Computed values

tetragonal β-bismuth(III) oxide, -1% biaxial strain in the (001) plane by PET-OMAD-S (machine-learned potential) => strain energy Es 0.713 meV atom⁻¹, average of the two in-plane principal stresses (tension taken as positive) -0.711 GPa
PdAu₄Ag₃ [I4/mmm, no. 139], -1.2% biaxial strain in the (001) plane by SevenNet-l3i5 (machine-learned potential) => strain energy Es 1.485 meV atom⁻¹, average of the two in-plane principal stresses (tension taken as positive) -1.159 GPa
K₄InBrCl₄ [Cm, no. 8], +1.2% biaxial strain in the (001) plane by CHGNet 0.3.0 (machine-learned potential) => strain energy Es 0.686 meV atom⁻¹, average of the two in-plane principal stresses (tension taken as positive) 0.275 GPa
Rh₅Ge [C2/m, no. 12], -1.5% biaxial strain in the (001) plane by MACE-MPA-0 (machine-learned potential) => strain energy Es 9.768 meV atom⁻¹, average of the two in-plane principal stresses (tension taken as positive) -7.754 GPa
Co₄CuSe₈ [F4̄3m, no. 216], +2.4% uniaxial strain along [001], other dimensions held by PET-OMat-S (machine-learned potential) => strain energy Es 2.748 meV atom⁻¹, stress along the uniaxial loading direction (positive for tension) 1.964 GPa
USiS [P4/nmm, no. 129], +2.4% biaxial strain in the (001) plane, other dimensions held by r2SCAN meta-GGA (remark: doubtful) => strain energy Es 17.85 meV atom⁻¹, average of the two in-plane principal stresses (tension taken as positive) 5.702 GPa
C8H7BrO2 [P-1], -1% biaxial strain in the (001) plane by rVV10 => strain energy Es 0.076 meV atom⁻¹, average of the two in-plane principal stresses (tension taken as positive) -0.221 GPa
Hf₃Fe [Cmcm, no. 63], +3% biaxial strain in the (001) plane by CHGNet 0.3.0 (machine-learned potential) (remark: doubtful: it relaxed to a cell whose proportions differ from the given one's by over 8%) => strain energy Es 7.976 meV atom⁻¹, average of the two in-plane principal stresses (tension taken as positive) 2.437 GPa
Cd₃Hg₂SSe₄ [R3m, no. 160], +1% uniaxial strain along [0001] by PET-MAD-S 1.6 (machine-learned potential) => strain energy Es 0.460 meV atom⁻¹, stress along the uniaxial loading direction (positive for tension) 0.551 GPa
LiBGeO₄ [I4̄, no. 82], +1% biaxial strain in the (110) plane, other dimensions held by GGA-PBEsol => strain energy Es 1.005 meV atom⁻¹, average of the two in-plane principal stresses (tension taken as positive) 2.168 GPa
ZnCdHg₄S₂Se₄ [Cm, no. 8], +1.5% biaxial strain in the (100) plane by Stillinger-Weber (force field) => strain energy Es 3.481 meV atom⁻¹, average of the two in-plane principal stresses (tension taken as positive) 1.405 GPa
Na2PtC6N6 [P-31m], +1.5% biaxial strain in the (0001) plane by r2SCAN meta-GGA => strain energy Es 0.284 meV atom⁻¹, average of the two in-plane principal stresses (tension taken as positive) 0.334 GPa
SrIr2In9 [P6/mmm], -1.2% biaxial strain in the (11-20) plane by MACE-MPA-0 (machine-learned potential) => strain energy Es 1.203 meV atom⁻¹, average of the two in-plane principal stresses (tension taken as positive) -0.660 GPa
HfZrTiNi₄As₃P [Pm, no. 6], +2% biaxial strain in the (001) plane by r2SCAN meta-GGA => strain energy Es 9.071 meV atom⁻¹, average of the two in-plane principal stresses (tension taken as positive) 4.772 GPa
MgPd₃Cu₂ [P3̄m1, no. 164], +4.5% biaxial strain in the (10-10) plane, other dimensions held by PET-OMAD-S (machine-learned potential) => strain energy Es 50.06 meV atom⁻¹, average of the two in-plane principal stresses (tension taken as positive) 11.60 GPa
rock-salt SnTe [Fm-3m], +1.5% uniaxial strain along [111] by PET-OMat-S (machine-learned potential) => strain energy Es 0.692 meV atom⁻¹, stress along the uniaxial loading direction (positive for tension) 0.448 GPa